According to r2SCAN, GdPdCu$_4$ (space group F$\bar{4}$3m) has a total magnetic moment per atom of 1.25 μB per atom.
According to PBE, HfPt$_6$Cu (space group Fm$\bar{3}$m) has a total magnetic moment per atom of 0.00 μB per atom.
At the r²SCAN+rVV10 level, NaAl$_3$Sb$_2$Se$_2$ (space group P$\bar{4}$m2) shows a total magnetic moment per atom of 0.00 μB per atom.
At the r²SCAN+U level, FeVO$_3$ (space group Cc) shows a total magnetic moment per atom of 0.00 μB per atom. In experiments on FeVO3 (phase not stated), the saturation moment per atom is 0.03 μB (4.2 K, at 11 kG, weak net moment, vibrating coil magnetometer).
According to r²SCAN+U, K$_2$Co$_2$O$_5$ (space group Aea2) has a total magnetic moment per atom of 0.00 μB per atom.
At the r²SCAN+rVV10 level, WOF$_2$ (space group Ima2) shows a total magnetic moment per atom of 0.00 μB per atom.
According to PBE, Cd2Mn3O8 (space group C2/m) has a total magnetic moment per atom of 0.00 μB per atom.
At the r²SCAN+rVV10 level, ClF (space group Cm) shows a total magnetic moment per atom of 0.00 μB per atom.
According to r2SCAN, CoMn2TaO6 (space group P1) has a total magnetic moment per atom of 0.20 μB per atom.
According to r2SCAN, YPd2Ge2 (space group I4/mmm) has a total magnetic moment per atom of 0.00 μB per atom.
At the r2SCAN level, KSmB$_4$O$_8$ (space group P2$_1$2$_1$2) (remark: 4f moments left out) shows a total magnetic moment per atom of 0.00 μB per atom.
At the r2SCAN level, KAg2BS3 (space group P2/c) shows a total magnetic moment per atom of 0.00 μB per atom.